diamond-cubic Ge [Fd-3m], F on Ge's site, with the pure elements as reservoirs
functional: HSE06
remark: an unsure finite-size correction; not converged with the cell's size; not checked against measurements
defect formation energy at the valence band maximum (q = -1): 0.47 eV
defect formation energy at the valence band maximum (q = -2): 0.98 eV

a-HfO2 slab with 6.7 surface OH per nm², (cyclopentadienyl)tris(dimethylamido)hafnium adsorbed on a full inhibitor layer of ethanethiol (bound by EtSH + OH* → C2H5S* + H2O; 3.3 per nm²), less one molecule per cell,, 1.19 nm² cell
functional: r²SCAN+rVV10
remark: not checked against measurements; one patch of a glass that a learned potential made
molecular adsorption energy (negative if bound): -1.21 eV

amorphous Si3N4 with F and NH surface densities of 4.3 and 4.3 nm⁻², respectively, tricarbonyl(trimethylenemethane)ruthenium adsorbed, 1.16 nm² cell, gas at 10 Pa
functional: transition-state theory on ωB97M-V//r²SCAN+rVV10
remark: not checked against measurements; one patch of a glass that a learned potential made; the slab has a lower form
base-10 logarithm of the equilibrium fractional coverage of the intact adsorbate at 250 °C, without reactions: -7.0

process SnOBr(g) + e⁻ → SnO(g) + Br⁺(g) + 2e⁻
functional: PBE0-D3(BJ)//ωB97X-D3(BJ)
remark: not checked against measurements
thermodynamic threshold energy at 0 K: 13.35 eV

unsupported (001) nanosheet comprising 8 cationic layers of orthorhombic Pca21-Hf0.5Zr0.5O2, polar axis c, Hf and Zr in alternate planes, 1×2 cell, with 1 × (O²⁻ added on the positive face and O²⁻ taken off on the negative face) per 53 Å² cell
functional: r²SCAN+rVV10
remark: not checked against measurements
effective coordination number in cation layer 1, counted from the positively polarized surface: 4.8
effective coordination number in cation layer 2, counted from the positively polarized surface: 6.6
effective coordination number in cation layer 3, counted from the positively polarized surface: 6.9
effective coordination number in cation layer 4, counted from the positively polarized surface: 6.8
effective coordination number in cation layer 5, counted from the positively polarized surface: 6.8
effective coordination number in cation layer 6, counted from the positively polarized surface: 6.8

Si (elemental silicon) [#227], interstitial Fe at the perfect 60° dislocation, Burgers vector 1/2⟨110⟩, line along ⟨110⟩, glide plane (111), core structure: glide set, with a 5/7 ring and its core atoms paired along the line, one defect per 15.4 Å of line
functional: HSE06 on r²SCAN geometries
remark: not checked against measurements
lowest-formation-energy charge state in the dislocation core, E_F at midgap: 1 e
thermodynamically stable defect charge state in bulk, midgap Fermi level: 1 e
(+1/0) transition level above the bulk valence band maximum for the defect at the dislocation core: 0.65 eV
charge transition level ε(+1/0) in the bulk, relative to the VBM: 0.75 eV

clean AlAs(110), reaction Sb (adatom) + As (top layer) → Sb (top layer) + As (adatom) (an adatom's exchange into the top layer), 1.36 nm² cell
functional: transition-state theory on HSE06-D3(BJ)//r²SCAN+rVV10
remark: not checked against measurements; a lower path may exist
log10(k/s⁻¹) at 400 °C: 1.9
log10(k/s⁻¹) at 550 °C: 3.8
log10(k/s⁻¹) at 700 °C: 5.2

clean Rh(111), reaction Me* + H* → CH4 (ligand's removal by adsorbed hydrogen; following CH4 → Me* + H*), 0.99 nm² cell
functional: r²SCAN+rVV10
remark: r2SCAN+rVV10's magnetism here may be an artefact; the reference surface isn't in its lowest form
d(H–C) at the TS (bond formed): 1.56 Å
length of the shortest of 3 scissile H–Rh bonds in the TS geometry: 1.63 Å
TS bond length r(H–Rh), longest of 3 bonds broken in the reaction: 2.24 Å
length of the shortest of 3 scissile C–Rh bonds in the TS geometry: 2.18 Å
TS bond length r(C–Rh), longest of 3 bonds broken in the reaction: 3.58 Å
lower bound on the size of the imaginary frequency along the reaction coordinate at the TS: 954 cm^-1

model SiOCH: methylated a-SiO2, 2.8 Si-CH3 nm⁻², 1.4 OH nm⁻², reaction RuCpEt(CO)2 → Ru(C5H5)Et(CO)* + CO (RuCpEt(CO)2 = dicarbonyl(cyclopentadienyl)(ethyl)ruthenium) at a full inhibitor layer of bis(dimethylamino)dimethylsilane (bound by SiMe2(NMe2)2 + H* → SiC4H12N* + C2H7N; 0.7 per nm²), 1.45 nm² cell, gas at 10 Pa
functional: transition-state theory on HSE06-D3(BJ)//r²SCAN+rVV10
remark: not checked against measurements; from a constrained structure, not a true saddle; one patch of a glass that a learned potential made; the slab may have a lower form; with estimated vibrations
log10 of the surface reaction rate constant relative to the adsorbed state, k in s⁻¹, T = 250 °C: -15.6

elementary step Ti(C6H6)2* + * → Ti(C6H6)* + C6H6* on Al-terminated Al3Ti(110)
functional: harmonic transition-state theory on RPBE//rev-vdW-DF2
remark: DFT didn't follow the whole path; the reactant is unbound in this method, so this means little
log10 of the rate constant of the forward reaction in s⁻¹ at 200 °C: 5.4
log10 of the rate constant of the forward reaction in s⁻¹ at 300 °C: 6.8
log10 of the rate constant of the forward reaction in s⁻¹ at 400 °C: 7.8

tmeda adsorbed on Si-terminated NiSi2(111), tmeda: tetramethylethylenediamine
functional: r²SCAN+rVV10//rev-vdW-DF2
remark: the same calculation in rev-vdW-DF2 missed its lab check on binding energies
ΔG of adsorption at 200 °C and a pressure of 10 Pa, harmonic adsorbate model: -0.18 eV
ΔG of adsorption at 300 °C and a pressure of 10 Pa, harmonic adsorbate model: 0.11 eV
ΔG of adsorption at 400 °C and a pressure of 10 Pa, harmonic adsorbate model: 0.41 eV

(31-44) twin interface in Hf (hcp)
functional: r2SCAN
remark: not checked against measurements; may depend on the cell's size
work of separation per unit area: 3.18 J/m^2